First-principles data

Calculations on HgCd2S2Te (Imm2) (+3% (010) biaxial strain) with PET-OMat-S (machine-learned potential) yield a lowest optical-branch frequency at the BZ center (negative for an imaginary mode) of 27.59 cm-1.
Calculations on ordered PbSe0.5Te0.5 (P4/nmm) (+1.6% (001) biaxial strain) with HSE06 yield a lowest optical-branch frequency at the BZ center (negative for an imaginary mode) of -56.84 cm-1.
With PBEsol, we obtain for AuLiNi6Pt4 (I4/mmm) a lowest optical-branch frequency at the BZ center (negative for an imaginary mode) of 70.43 cm-1.
Calculations on cubic zirconium(IV) nitride (+1% (110) biaxial strain) with PBEsol yield a lowest optical-branch frequency at the BZ center (negative for an imaginary mode) of 132.2 cm-1.
Calculations on Ag2LaSrSi2 (P-3m1) with PBEsol yield a lowest optical-branch frequency at the BZ center (negative for an imaginary mode) of 82.91 cm-1, a phonon-limited basal-plane resistivity at 300 K of 27.23 μΩ·cm, a ρc (phonon-limited, 300 K) of 258.7 μΩ·cm, an EPC constant λ of 0.303 and an electronic mean free path at T = 300 K of 7.140 nm.
Calculations on Ag2CuAsS4 (I-4) with PET-OMAD-S (machine-learned potential) yield a lowest optical-branch frequency at the BZ center (negative for an imaginary mode) of 33.63 cm-1, an average κL at 300 K of 0.834 W/m-K, a lattice thermal conductivity perpendicular to the c axis at 300 K of 0.862 W/m-K, a κph ∥ c at 300 K of 0.777 W/m-K and a κl,avg (300 K, no isotope scattering) of 0.835 W/m-K.
Calculations on TlHHfF6 (P1) with HSE06 yield a lowest optical-branch frequency at the BZ center (negative for an imaginary mode) of 31.31 cm-1.
Calculations on TlCu4Ca (F-43m) with r2SCAN yield a lowest optical-branch frequency at the BZ center (negative for an imaginary mode) of 87.23 cm-1.
Calculations on ZrHfSe3Te (P3m1) with rVV10 yield a lowest optical-branch frequency at the BZ center (negative for an imaginary mode) of 22.11 cm-1.
With r²SCAN+D3(BJ), we obtain for Mg2SrP2O8 (R-3) a lowest optical-branch frequency at the BZ center (negative for an imaginary mode) of 95.99 cm-1, a mean electronic dielectric constant ε∞ of 2.759, a zero-frequency electronic refractive index (directional average) of 1.661 and an optical birefringence (extraordinary minus ordinary) of -0.002.
With PBEsol, we obtain for Au2Cs3I (Immm) (uniaxial strain ε = -2% along [001]) a lowest optical-branch frequency at the BZ center (negative for an imaginary mode) of 24.69 cm-1.
Calculations on NiLaBaO4 (I4mm) with PBEsol yield a lowest optical-branch frequency at the BZ center (negative for an imaginary mode) of 100.5 cm-1.
Calculations on HgTl2PbBr4 (C2/m) (-0.75% biaxial strain in the (010) plane) with r2SCAN yield a lowest optical-branch frequency at the BZ center (negative for an imaginary mode) of 18.14 cm-1, a mean electronic dielectric constant ε∞ of 5.283 and a zero-frequency electronic refractive index (directional average) of 2.299.
With MACE-MPA-0 (machine-learned potential), we obtain for CuIn4P4Se (R3m) a lowest optical-branch frequency at the BZ center (negative for an imaginary mode) of 33.85 cm-1.
Calculations on Na2K4PAs (P-6m2) (with the lattice vectors of K4Na2PSb) with r2SCAN yield a lowest optical-branch frequency at the BZ center (negative for an imaginary mode) of 59.39 cm-1.
With r2SCAN, we obtain for geversite (platinum diantimonide) a lowest optical-branch frequency at the BZ center (negative for an imaginary mode) of 79.35 cm-1.
With PET-OMAD-S (machine-learned potential), we obtain for Ru6WTa (P4/mmm) a lowest optical-branch frequency at the BZ center (negative for an imaginary mode) of 108.9 cm-1.
With PBEsol, we obtain for Au2KCs3AsP (Pm) (-1% (001) biaxial strain) a lowest optical-branch frequency at the BZ center (negative for an imaginary mode) of 38.78 cm-1.
With r2SCAN, we obtain for PbZrSrO5 (P-1) (with the lattice vectors of CaZrPbO5) a lowest optical-branch frequency at the BZ center (negative for an imaginary mode) of -37.09 cm-1, a mean electronic dielectric constant ε∞ of 4.772 and a zero-frequency electronic refractive index (directional average) of 2.184.
Calculations on HgZn3STe3 (Amm2) with r2SCAN yield a lowest optical-branch frequency at the BZ center (negative for an imaginary mode) of 24.32 cm-1.
With LDA, we obtain for Sn7In (I-42m) a lowest optical-branch frequency at the BZ center (negative for an imaginary mode) of 30.68 cm-1.
With HSE06, we obtain for Co3ScB2 (P6/mmm) (uniaxial strain ε = +1% along [11-20]) a lowest optical-branch frequency at the BZ center (negative for an imaginary mode) of 147.0 cm-1.
Calculations on RbNaCa2AsSb (P4mm) with PBEsol yield a lowest optical-branch frequency at the BZ center (negative for an imaginary mode) of -30.73 cm-1.
With MACE-MPA-0 (machine-learned potential), we obtain for Ti2SnO (Cmmm) a lowest optical-branch frequency at the BZ center (negative for an imaginary mode) of 23.36 cm-1.
Calculations on ordered LaZn0.5Cd0.5 (Pmm2) with PBEsol yield a lowest optical-branch frequency at the BZ center (negative for an imaginary mode) of 36.98 cm-1.
Calculations on GaAu3Ba (I4mm) with PBEsol yield a lowest optical-branch frequency at the BZ center (negative for an imaginary mode) of 15.27 cm-1.
With r²SCAN+D4, we obtain for MgBaCO3F2 (P6_3/m) a lowest optical-branch frequency at the BZ center (negative for an imaginary mode) of 74.96 cm-1, a mean electronic dielectric constant ε∞ of 2.605, a zero-frequency electronic refractive index (directional average) of 1.614 and an optical birefringence (extraordinary minus ordinary) of -0.094.
With r2SCAN, we obtain for GaInPAs (P3m1) (+1.6% biaxial strain parallel to (10-10), zero out-of-plane strain) a lowest optical-branch frequency at the BZ center (negative for an imaginary mode) of 35.48 cm-1.
Calculations on Be2STe (I-42d) with r2SCAN yield a lowest optical-branch frequency at the BZ center (negative for an imaginary mode) of 126.9 cm-1, a mean electronic dielectric constant ε∞ of 6.172, a zero-frequency electronic refractive index (directional average) of 2.484 and an optical birefringence (extraordinary minus ordinary) of 0.007.
With r²SCAN+D3(BJ), we obtain for TiSn3Se8 (P2/m) (+2.4% uniaxial strain along [100]) a lowest optical-branch frequency at the BZ center (negative for an imaginary mode) of -85.18 cm-1.
With PBEsol, we obtain for ZnNiIrBa (R3m) a lowest optical-branch frequency at the BZ center (negative for an imaginary mode) of 51.07 cm-1, a phonon-limited basal-plane resistivity at 300 K of 26.82 μΩ·cm, a ρc (phonon-limited, 300 K) of 80.69 μΩ·cm, an EPC constant λ of 0.434 and an electronic mean free path at T = 300 K of 6.821 nm.
With PET-MAD-S 1.6 (machine-learned potential), we obtain for Cu2ZnI4 (I-42m) a lowest optical-branch frequency at the BZ center (negative for an imaginary mode) of 52.05 cm-1.